Simulation summary

crystal; space group; case; functional; remark; result
AlB3N4; #115; +3% uniaxial strain along [110]; GFN1-xTB (tight binding); -; volume 7.3 Å³ per atom
WCu5; #155; -; PBEsol; -; "elastic constant C13 131.1 GPa; elastic constant C33 300.2 GPa; elastic constant C44 33.98 GPa; largest spin moment on one atom 0.316 μB; Poisson's ratio (Hill average) 0.391; longitudinal speed of sound in a polycrystal 4.720 km/s"
Ti5Ta; #65; -; PBEsol; -; computed band gap 0.00 eV
Cu3Au-type ZrPt3; -; -; TPSS; -; density of states within about 0.4 eV of the Fermi level 0.323 states/eV per atom
GaAl4N5; #82; -; PBEsol; doubtful; hole mass (harmonic mean over directions) 0.614 m_e
BSi2As; #122; -; r2SCAN; -; volume 16.2 Å³ per atom
Tl3VSe4; #217; -; LDA; -; formation energy -0.47 eV per atom
LaLuZrGa2; #22; -; PBEsol; -; "density 7.551 g/cm³; mean distance to the nearest neighbour 2.814 Å; mean distance from Lu to its 8 nearest neighbours 2.993 Å; mean distance from Zr to its 8 nearest neighbours 2.993 Å"
Ta2WTi2C5; P3m1; -; r2SCAN; -; "density 10.62 g/cm³; mean distance to the nearest neighbour 2.207 Å; lattice constant a 3.008 Å; lattice constant c 13.99 Å; mean distance from the Ti site to its 6 nearest neighbours 2.221 Å"
Sn3SiGe4; #38; -; r2SCAN; without LO-TO splitting; highest zone-center phonon 343 cm⁻¹
B3GaAs4; #156; on the lattice of B3GaP4; SevenNet-0 (machine-learned potential); -; lowest optical phonon at the zone centre (negative if imaginary) 32.60 cm⁻¹
In2AlGaB2As6; #1; -; r2SCAN; -; electron effective mass 0.27 electron masses